Computed values

Q: What does HSEsol give for Sc6Rh5Ge (Immm, #71)?
A: The density of states within about 0.4 eV of the Fermi level is 0.341 states/eV per atom.

Task: estimate the r²SCAN+D3(BJ) result for a Ta substitutional on Hf (site 1 of 2) in Hf2ZrVSe8 (P2/m, #10) (1 in 4).
Answer: density of states within about 0.4 eV of the Fermi level 0.209 states/eV per atom, spin polarisation near the Fermi level 73.35 %, net spin moment of the cell 3.008 μB and largest spin moment on one atom 1.758 μB

Task: estimate the DFT (PBEsol) result for LaPtGa2Ge (Fmm2).
Answer: density of states within about 0.4 eV of the Fermi level 0.340 states/eV per atom and energy of mixing from LaPtGa3 and LaPtGe3 in the I4mm structure -52.33 meV/atom

Task: estimate the MS-PBEl result for a Bi substitutional on Te in In2Te (P-3m1, #164) (1 in 9) (remark: doubtful).
Answer: density of states within about 0.4 eV of the Fermi level 0.287 states/eV per atom

Task: estimate the DFT (PBEsol) result for a neutral Zr-on-Bi antisite in Zr4ZnC2Bi (P-6m2) (32-atom cell).
Answer: density of states within about 0.4 eV of the Fermi level 0.676 states/eV per atom

Q: What does DFT (r2SCAN) give for YNbAsO (P4/nmm, #129)?
A: The density of states within about 0.4 eV of the Fermi level is 0.417 states/eV per atom.

Q: What does DFT (PBEsol) give for TiAg2 (P6/mmm)?
A: The density of states within about 0.4 eV of the Fermi level is 0.798 states/eV per atom.

Task: estimate the DFT (PBEsol) result for a Co substitutional on Ir in RuIr3 (P63/mmc, #194) (1 in 18).
Answer: density of states within about 0.4 eV of the Fermi level 1.097 states/eV per atom, spin polarisation near the Fermi level 0.91 %, net spin moment of the cell 1.929 μB and largest spin moment on one atom 1.385 μB

Task: estimate the HSE03 result for NbMo2Se6 (Cm, #8).
Answer: density of states within about 0.4 eV of the Fermi level 0.318 states/eV per atom

Q: What does DFT (PBEsol) give for HfZrGe2As2 (P4mm, #99)?
A: The density of states within about 0.4 eV of the Fermi level is 0.332 states/eV per atom.

Q: What does DFT-LDA give for VAl12 (Im-3, #204)?
A: The density of states within about 0.4 eV of the Fermi level is 0.528 states/eV per atom.

Q: What does BEEF-vdW give for Ca4Ag3Bi8 (P-4m2, #115)?
A: The density of states within about 0.4 eV of the Fermi level is 0.576 states/eV per atom.

Task: estimate the mBEEF result for a Bi substitutional on Sn (next to 2 S and 4 Te) in TiSn3S4Te4 (C2, #5) (1 in 6).
Answer: density of states within about 0.4 eV of the Fermi level 0.312 states/eV per atom

Task: estimate the DFT (r2SCAN) result for Hf4Ti2Si3Ge (Cm, #8).
Answer: density of states within about 0.4 eV of the Fermi level 0.596 states/eV per atom and energy of mixing from Hf2TiSi2 and Hf2TiGe2 in the C2/m structure 11.70 meV/atom

Q: What does DFT (PBEsol) give for a Sn substitutional on Si in Nb3Si2 (P4/mbm, #127) (1 in 12)?
A: The density of states within about 0.4 eV of the Fermi level is 0.594 states/eV per atom.

Q: What does SG4 give for As substituting for Ag in L12 Pt3Ag (Pm-3m) (1 in 8)?
A: The density of states within about 0.4 eV of the Fermi level is 0.833 states/eV per atom.

Q: What does MS-PBEl give for La3Sb2S (P-3m1, #164)?
A: The density of states within about 0.4 eV of the Fermi level is 0.348 states/eV per atom.

Q: What does BEEF-vdW give for La3YNi8 (Cm, #8)?
A: The density of states within about 0.4 eV of the Fermi level is 0.663 states/eV per atom.

Task: estimate the r²SCAN+rVV10 result for Cd substituting for Sn in RuCuSn4 (Fmmm) (1 in 16).
Answer: density of states within about 0.4 eV of the Fermi level 0.391 states/eV per atom

Task: estimate the DFT (r2SCAN) result for Mo3Co3Al2 (R32, #155).
Answer: density of states within about 0.4 eV of the Fermi level 0.849 states/eV per atom

Task: estimate the WC result for HfCoAl5 (P4/mmm, #123).
Answer: density of states within about 0.4 eV of the Fermi level 0.350 states/eV per atom

Task: estimate the hybrid DFT (HSE06) result for a neutral Ag-on-Si antisite (site 2 of 2) in La2AgSi3 (Fmmm) (24-atom cell).
Answer: density of states within about 0.4 eV of the Fermi level 0.380 states/eV per atom

Task: estimate the DFT (r2SCAN) result for C40 TaSi2.
Answer: density of states within about 0.4 eV of the Fermi level 0.286 states/eV per atom

Task: estimate the HSEsol result for a neutral La self-interstitial in La3TlC (Pm-3m, #221) (35-atom cell).
Answer: density of states within about 0.4 eV of the Fermi level 0.409 states/eV per atom

Task: estimate the hybrid DFT (HSE06) result for a Hg substitutional on Zn in ScZr2Rh4Zn (R-3m, #166) (1 in 4).
Answer: density of states within about 0.4 eV of the Fermi level 0.418 states/eV per atom

Task: estimate the HISS result for an As substitutional on Ge in CaYPd5Ge2 (P4/mmm, #123) (1 in 8).
Answer: density of states within about 0.4 eV of the Fermi level 0.340 states/eV per atom

Task: estimate the hybrid DFT (HSE06) result for Sc2Rh4ZnGa (P4/mmm).
Answer: density of states within about 0.4 eV of the Fermi level 0.244 states/eV per atom

Q: What does r²SCAN+rVV10 give for Sb substituting for Mo in TaMoN (P4/nmm) (25% Sb)?
A: The density of states within about 0.4 eV of the Fermi level is 0.368 states/eV per atom.

Task: estimate the DFT (r2SCAN) result for a neutral missing Ga atom in NbRhCoGa (I-4m2, #119) (32-atom cell).
Answer: density of states within about 0.4 eV of the Fermi level 0.441 states/eV per atom

Q: What does hybrid DFT (HSE06) give for TaMn3Ni12 (P4/mmm)?
A: The density of states within about 0.4 eV of the Fermi level is 0.252 states/eV per atom, the spin polarisation near the Fermi level is -11.34 % and the largest spin moment on one atom is 4.044 μB.

Task: estimate the OFR2 result for a Hf substitutional on Nb in VNb2TaC4 (P4/mmm, #123) (1 in 8) (remark: doubtful: the cells may differ in a second way, such as a distortion that only some of them made, so their differences needn't come from the stated change).
Answer: density of states within about 0.4 eV of the Fermi level 0.442 states/eV per atom

Q: What does DFT (PBEsol) give for a neutral Pd-on-Au antisite defect in Fe2Pd5Au (Pbam, #55) (32-atom cell)?
A: The density of states within about 0.4 eV of the Fermi level is 1.042 states/eV per atom, the spin polarisation near the Fermi level is -59.33 %, the net spin moment of the cell is 33.63 μB and the largest spin moment on one atom is 3.338 μB.